Simulation summary

amorphous In-Ga-Zn oxide (In:Ga:Zn = 5:1:6), O atom (bonded to 2 In, 1 Ga and 1 Zn; 2.63 Å from the defect) at an O vacancy with one H 2.5 Å away (charge -1; as H on metal; the missing O was bonded to 3 In; the metals nearest to the vacant site are In at 1.9 Å, In at 2.2 Å, In at 2.4 Å, In at 2.5 Å and Ga at 3.6 Å) by LAK on r²SCAN geometries (remark: such values missed their lab check; a learned potential made the glass; it may ionize in a larger cell; metals trap two of the electrons, and in HSE06 such forms are almost never as stable as charge +1; includes a lasting rearrangement of the glass) -> NQCC C_Q for ¹⁷O 1.73 MHz
wurtzite zinc(II) oxide, Li–Na complex (Li(i)–Na(Zn)), charge 0, Cs symmetry, local vibrational mode: the 2nd highest of 2 by r2SCAN (remark: its lab check passed, but had no case like this; the structure may be metastable in r2SCAN; may lie within the host's longitudinal optical band) -> harmonic isotope shift for ⁷Li → ⁶Li substitution at the defect Li site 10.9 cm-1
gallium(III) arsenide in No. 216, ordered alloy with Al on 1 of 4 Ga sites, P-43m Ga3AlAs4 simulation cell, zero net charge by r2SCAN (remark: good to about 1 Å³) -> volume change per Al atom relative to the pure host 0.2 Å³
hydroxyl-covered anatase TiO2(001) with a terminal OH density of 4.7 × 10¹⁴ cm⁻², O atom (bonded to C and Si; accepting an H bond from O) of intact adsorbed Si(nPr)(OMe)3, adsorption density 0.78 nm⁻² by r²SCAN ΔSCF on r²SCAN+rVV10 geometries (remark: its lab check passed, but had no case like this; the real surface's full reconstruction is left out) -> EB(O 1s) (adsorbate-free surface E_vac = 0, calibrated to one experimental line) 537.64 eV, O 1s chemical shift referenced to the substrate's own O 1s line 1.98 eV, O 1s XPS shift due to initial-state effects, measured from the substrate's own peak 0.13 eV, O 1s core-level shift from the substrate line (final-state part only) 1.85 eV
adsorbate-free InP(110), reaction NH3 → NH2* + H* (dissociative adsorption), 1.47 nm² supercell by HSE06-D3(BJ)//r²SCAN+rVV10 (remark: not checked against measurements) -> E_ads of the unreacted molecule (negative = bound) -1.26 eV, energy change on going from the separated reactants to the product 0.69 eV, reaction energy ΔE, separated reactants → product, at the most favorable site found -0.15 eV
cubic scandium(III) oxide in No. 206, F–Al complex (F(O)–Al(Sc)), most favourable atomic arrangement for each defect charge by r2SCAN (remark: the supercell may bias an open shell's anisotropy; not checked against measurements) -> lowest principal elastic dipole moment at charge 0 (positive sign: defect expands the lattice) -8.5 eV, second-largest principal component of the elastic dipole tensor for charge state 0 (positive if the defect expands the lattice) -5.4 eV, largest eigenvalue of the defect force-dipole tensor at charge 0 (positive when the defect expands the lattice) -4.9 eV
one Sr atom on a free-standing octahedral (1T) HfS2 monolayer missing one S atom from its upper face, adsorbed from above, 47-atom sheet supercell by r²SCAN+rVV10 (remark: the spin state depends on the k-mesh) -> highest occupied level relative to vacuum on the atom side -4.03 eV, energy of the lowest unoccupied state referenced to the atom-side vacuum level -3.93 eV
OH-terminated amorphous SiO2 (4.1 OH nm⁻²), band of the Ru-C stretch of CH bonded to two C and Ru (the higher in wavenumber of 2 such; 2 modes per cell) at the reacting site before the step O-H* + O-Ru(EtCp)* → (O)2Ru* + EtCpH (earlier: Ru(EtCp)(dmpd) binds at O-H and loses dmpd as Hdmpd; dmpd = 2,4-dimethylpentadienyl), 1.5 nm² surface cell by r²SCAN+rVV10 (remark: such values missed their lab check in r2SCAN+rVV10; one small patch, and a learned potential made the glass; less sure, as it couples to atoms that were held) -> intensity-weighted band center in the harmonic approximation 496 cm-1, harmonic frequency with H replaced by D 469 cm-1
a-InGaO (In:Ga = 1:5), mean spectrum of 8 random O atoms, sample 7, generated by quenching, no defect introduced, smeared by 1 eV, energy axis anchored to the peak position measured for ZnO by r²SCAN with a full core hole (remark: not checked against measurements; a learned potential made the glass) -> cross section at the 1st of 2 maxima in the O K-edge NEXAFS spectrum 1.02 Mb, cross section at the 2nd of 2 maxima in the O K-edge NEXAFS 0.76 Mb
TaC in Fm-3m, Ir migration by the vacancy mechanism, on Ta's site, paired with a vacancy of Ta by r2SCAN -> Bader charge on Ir at the saddle point 0.19 e, Ir magnetic moment at the saddle point 0 μB, relaxation volume at the saddle point 6.1 Å³, d_min(Ir-C) at the TS 1.99 Å
a-GaZnO (Ga:Zn = 1:1), O atom (bonded to 2 Ga and 1 Zn; 3.45 Å from the defect) at an O vacancy (charge 0; the missing O was bonded to 2 Ga and 1 Zn; nearest metals Zn at 1.4 Å, Ga at 1.7 Å, Ga at 3.0 Å, Ga at 3.1 Å and Ga at 3.4 Å) by r2SCAN (remark: such values missed their lab check; a learned potential made the glass) -> NQCC C_Q for ¹⁷O 5.29 MHz, ηQ 0.23
reaction Si3H8* → SiH3SiH2* + SiH3* on Co/Si-terminated CoSi(100) precovered with 1.9 (EtCp) per nm², supercell area of 1.56 nm² by rev-vdW-DF2 (remark: this method missed its lab check on clean surfaces' barriers; it may split as it lands) -> energy barrier for the surface reaction from the adsorbed initial state 0.42 eV
HfZrO4 in Pc, Sb on Hf's site, polar orthorhombic phase, Hf and Zr in alternate (001) planes, charge 0, spin 1/2, about C1 symmetry, nucleus: O with 1 Hf at 2.06 Å and 2 Zr at 2.06 to 2.18 Å, 2.59 Å from the atom with the most spin by HSE06 (remark: this charge is never the stable one) -> p-orbital spin population in the atom's PAW sphere 0.025 electrons
Si(110) surface with all other sites capped by H, band of the bend of SiH bonded to three Si (2 modes per cell) at the reacting site after the step Cl* + H* → HCl(g) (at two top atoms that face each other across a trough (Ge-Cl and Ge-H)), 1.3 nm² surface cell by r²SCAN+rVV10 (remark: not checked against measurements; the product may have lower forms) -> absolute IR intensity A per cell (E-field perpendicular to the surface) 1.1 km/mol
elementary step CH2CHCHCH* → CHCHCHCH* + H* at the Hf/N-terminated (100) surface of HfN by r²SCAN+rVV10//rev-vdW-DF2 (remark: not checked against measurements) -> reaction energy at infinite separation of the adsorbed species 0.01 eV
rhombohedral lanthanum aluminum oxide, F–Ca complex (F(O)–Ca(La)), most favourable atomic arrangement for each defect charge by HSE06 (remark: rough, as the host's stress is far from linear; the supercell may bias an open shell's anisotropy; depends on the cell's size; not checked against measurements) -> thermodynamic transition level ε(+1/0) relative to the valence band maximum at a hydrostatic volumetric strain of -1.5% 0.127 eV, thermodynamic transition level ε(+1/0) relative to the valence band maximum at a hydrostatic volumetric strain of +1.5% 0.149 eV
V_P near the interface of pseudomorphic In0.5Ga0.5P on GaAs(001), In0.5Ga0.5P side of interface 1, d = 3.5 Å, NN = 2 Ga + 2 In by HISS (remark: one site in one model; includes a wider rearrangement of the stack; not converged with the cell's size; the same calculation in HSE06 missed its lab check) -> disproportionation energy U_eff for 2 D^q → D^(q+1) + D^(q−1), q = -2 -0.04 eV
β-Si3N4(0001) with surface densities of 6.0 nm⁻² for OH and 6.0 nm⁻² for NH, ordered monolayer of the aminosilane C10H16F9NSi (O-H* + R-SiMe2(NMe2) → O-SiMe2R* + HNMe2, R = 1H,1H,2H,2H-perfluorohexyl), molecules packed at 2 per nm², 1 to a cell by rev-vdW-DF2 (remark: this kind of calculation missed its lab check; such changes were mostly too negative) -> coating-induced vacuum level shift without band bending -0.39 eV
copper dialuminide in No. 140, Cl-O pair (Cl off-centre on a vacant Al site and interstitial O), θ phase, 96-atom host supercell, pair separation 2.80 Å, 1 common host neighbor, Cl coordinated by 3 Al and O by 3 Al by r2SCAN -> d_min(O-Al) 1.79 Å
a-GaZnO (Ga:Zn = 2:1), Ga atom (bonded to 4 O at 1.83 to 1.89 Å) (the 2nd highest in coupling of 3 such), pristine, quenched model 7 by LAK on r²SCAN geometries (remark: such values missed their lab check; a learned potential made the glass) -> nuclear quadrupole coupling constant C_Q of ⁷¹Ga 12.3 MHz
amorphous In-Zn oxide (In:Zn = 1:5), Zn atom (bonded to 5 O at 2.03 to 2.28 Å), defect-free, quenched sample 5 by r²SCAN with semicore states (remark: such values missed their lab check; a learned potential made the glass) -> nuclear quadrupole coupling constant C_Q of ⁶⁷Zn 19.2 MHz
bare β-Ga2O3(010), F atom (bonded to Ga of the surface) of reacted WF6 (split into F5W (on Ga and O) and F (on Ga)), coverage 0.73 per nm² by r²SCAN ΔSCF on r²SCAN+rVV10 geometries (remark: its lab check passed, but had no case like this; the surface is metastable, as it has a lower form; other products may be lower) -> EB(F 1s) (adsorbate-free surface E_vac = 0, calibrated to one experimental line) 689.14 eV
a single Hf adatom on bare NiAl(110) by r²SCAN+rVV10 -> nearest Ni neighbor distance at the minimum-energy binding site 2.36 Å, adsorption height at the most stable site, measured from the clean surface's topmost atom 1.71 Å, Bader partial charge at the energetically preferred site 0.67 e, unsigned Hirshfeld spin moment of the adatom in its ground-state adsorption site 0.24 μB
titanium mononitride in No. 225, vacancy-assisted Sb migration, substituting for N, as a complex with a vacant N site by r2SCAN -> Bader charge on Sb at the saddle point -0.95 e, Sb magnetic moment at the saddle point 0 μB, relaxation volume at the saddle point 28.4 Å³, d_min(Sb-Ti) at the TS 2.38 Å, d_min(Sb-N) at the TS 2.63 Å